Simulation summary

r2SCAN+U gives monoclinic CePmCl$_5$ (space group P2$_1$/m, #11) a distance between the nearest promethium and chlorine atoms of 2.80 Å and a distance between the nearest cerium and chlorine atoms of 2.87 Å.
r2SCAN+U predicts that rhombohedral KIn$_2$PuBr$_6$ (space group R3, #146) has a distance between the nearest plutonium and bromine atoms of 2.88 Å, a distance between the nearest potassium and bromine atoms of 3.21 Å and a distance between the nearest indium and bromine atoms of 3.23 Å.
r2SCAN predicts that Nb2FePt9 (space group P4/mmm) has a distance between the nearest niobium and platinum atoms of 2.72 Å, a minimum Pt–Pt interatomic distance of 2.78 Å and a distance between the nearest iron and platinum atoms of 2.79 Å.
r2SCAN+U+rVV10 predicts that triclinic KHg$_2$FeCl$_8$ (space group P-1, #2) has a distance between the nearest iron and chlorine atoms of 2.32 Å, a distance between the nearest mercury and chlorine atoms of 2.43 Å and a distance between the nearest potassium and chlorine atoms of 3.05 Å.
r2SCAN gives hexagonal RhZn$_3$ (space group P6$_3$/mmc, #194) a distance between the nearest rhodium and zinc atoms of 2.65 Å and a minimum Zn–Zn interatomic distance of 2.65 Å.
r2SCAN predicts that tetragonal Ti$_4$VAu$_3$ (space group P4/mmm, #123) has a distance between the nearest titanium and vanadium atoms of 2.66 Å and a distance between the nearest titanium and gold atoms of 2.80 Å.
r2SCAN+U+rVV10 predicts that trigonal NaCdCrCl$_6$ (space group P-31c, #163) has a distance between the nearest chromium and chlorine atoms of 2.36 Å, a distance between the nearest cadmium and chlorine atoms of 2.62 Å and a distance between the nearest sodium and chlorine atoms of 2.79 Å.
r2SCAN gives trigonal Ti$_2$N (space group P-31m, #162) a distance between the nearest titanium and nitrogen atoms of 2.08 Å.
r2SCAN predicts that L21 Mn$_2$TiSi has a distance between the nearest manganese and silicon atoms of 2.49 Å and a distance between the nearest manganese and titanium atoms of 2.49 Å.
r2SCAN predicts that trigonal K$_2$MgRuH$_6$ (space group P-3m1, #164) has a distance between the nearest ruthenium and hydrogen atoms of 1.73 Å, a distance between the nearest magnesium and hydrogen atoms of 2.04 Å and a distance between the nearest potassium and hydrogen atoms of 2.76 Å.
r2SCAN predicts that tetragonal Sc$_3$Bi (space group I4/mmm, #139) has a distance between the nearest scandium and bismuth atoms of 3.10 Å and a minimum Sc–Sc interatomic distance of 3.10 Å.
r2SCAN gives rhombohedral SrRh$_2$Zn (space group R-3m, #166) a distance between the nearest rhodium and zinc atoms of 2.55 Å and a distance between the nearest strontium and rhodium atoms of 2.85 Å.
r2SCAN+rVV10 predicts that orthorhombic La$_2$AgGaSe$_5$ (space group Cmc2$_1$, #36) has a distance between the nearest gallium and selenium atoms of 2.40 Å, a distance between the nearest silver and selenium atoms of 2.63 Å and a distance between the nearest lanthanum and selenium atoms of 2.94 Å.
r2SCAN gives Mg2Ga5Al2 (space group P-1) a distance between the nearest gallium and aluminum atoms of 2.60 Å and a distance between the nearest magnesium and gallium atoms of 2.77 Å.
r2SCAN+rVV10 predicts that C6H8AuN3 (space group C2/m) has a distance between the nearest carbon and hydrogen atoms of 1.08 Å, a distance between the nearest carbon and nitrogen atoms of 1.16 Å and a distance between the nearest gold and carbon atoms of 1.98 Å.
r2SCAN gives orthorhombic V$_5$CrRu$_6$ (space group Cmmm, #65) a distance between the nearest vanadium and ruthenium atoms of 2.55 Å and a distance between the nearest chromium and ruthenium atoms of 2.62 Å.
r2SCAN predicts that Ba2AgZn3Ga4 (space group P-4m2) has a distance between the nearest silver and gallium atoms of 2.65 Å, a distance between the nearest zinc and gallium atoms of 2.65 Å and a distance between the nearest barium and zinc atoms of 3.48 Å.
r2SCAN predicts that ThMn12 (space group I-4m2) has a minimum Mn–Mn interatomic distance of 2.52 Å and a distance between the nearest thorium and manganese atoms of 3.18 Å.
r2SCAN+U predicts that MgCrSi2O6 (space group C2/c) has a distance between the nearest silicon and oxygen atoms of 1.61 Å, a distance between the nearest chromium and oxygen atoms of 2.04 Å and a distance between the nearest magnesium and oxygen atoms of 2.05 Å.
r2SCAN gives Sr2MgAg2 (space group P4/mbm) a minimum Ag–Ag interatomic distance of 2.85 Å, a distance between the nearest magnesium and silver atoms of 3.22 Å and a distance between the nearest strontium and silver atoms of 3.22 Å.
r2SCAN+rVV10 predicts that orthorhombic Ba$_2$OSe (space group Pnma, #62) has a distance between the nearest barium and oxygen atoms of 2.48 Å and a distance between the nearest barium and selenium atoms of 3.12 Å.
r2SCAN predicts that monoclinic Ba$_3$CoC$_4$ (space group C2/m, #12) has a minimum C–C interatomic distance of 1.30 Å, a distance between the nearest cobalt and carbon atoms of 1.82 Å and a distance between the nearest barium and carbon atoms of 2.91 Å.
r2SCAN gives orthorhombic WMoIrPt (space group Pmmm, #47) a distance between the nearest iridium and platinum atoms of 2.73 Å and a distance between the nearest tungsten and molybdenum atoms of 2.73 Å.
r2SCAN predicts that monoclinic LaYAc$_2$O$_6$ (space group P2$_1$/c, #14) has a distance between the nearest yttrium and oxygen atoms of 2.25 Å, a distance between the nearest lanthanum and oxygen atoms of 2.39 Å and a distance between the nearest actinium and oxygen atoms of 2.47 Å.
r2SCAN+U gives monoclinic HgNiPuO$_6$ (space group C2/c, #15) a distance between the nearest nickel and oxygen atoms of 1.86 Å, a distance between the nearest plutonium and oxygen atoms of 1.88 Å and a distance between the nearest mercury and oxygen atoms of 2.02 Å.
r2SCAN+rVV10 predicts that orthorhombic Na$_2$TlNbSe$_4$ (space group Fmm2, #42) has a distance between the nearest niobium and selenium atoms of 2.40 Å, a distance between the nearest sodium and selenium atoms of 2.93 Å and a distance between the nearest thallium and selenium atoms of 3.17 Å.
r2SCAN+U gives trigonal AcCrPuO$_6$ (space group P-31c, #163) a distance between the nearest chromium and oxygen atoms of 1.98 Å, a distance between the nearest plutonium and oxygen atoms of 2.08 Å and a distance between the nearest actinium and oxygen atoms of 2.53 Å.
r2SCAN gives orthorhombic FeRh$_4$Zn$_3$ (space group Pmmm, #47) a distance between the nearest iron and rhodium atoms of 2.55 Å and a distance between the nearest rhodium and zinc atoms of 2.58 Å.
r2SCAN gives orthorhombic SrLa$_2$GeN$_4$ (space group Cmcm, #63) a distance between the nearest germanium and nitrogen atoms of 1.83 Å, a distance between the nearest lanthanum and nitrogen atoms of 2.46 Å and a distance between the nearest strontium and nitrogen atoms of 2.90 Å.
r2SCAN+rVV10 predicts that rhombohedral NbSeCl (space group R3m, #160) has a distance between the nearest niobium and chlorine atoms of 2.54 Å and a distance between the nearest niobium and selenium atoms of 2.57 Å.
r2SCAN+rVV10 gives La3NbSb5 (space group P63/mcm) a distance between the nearest niobium and antimony atoms of 2.90 Å, a minimum Sb–Sb interatomic distance of 3.13 Å and a distance between the nearest lanthanum and antimony atoms of 3.23 Å.
r2SCAN predicts that monoclinic Mg$_8$Rh$_2$Pt (space group C2/m, #12) has a distance between the nearest magnesium and rhodium atoms of 2.64 Å and a distance between the nearest magnesium and platinum atoms of 2.73 Å.